We ran r²SCAN on AlAs (F-43m) with Si on 6.25% of the As sites (1.4×10²¹ cm⁻³) (periodic array of neutral dopants, at the undoped r2SCAN lattice, no spin-orbit coupling) (remark: the same calculation in HSE06 missed its lab check; the mass is rough, as the band is strongly mixed) and found that its optical effective mass of the holes is 0.564 m_e and its unscreened plasma energy is 1.83 eV.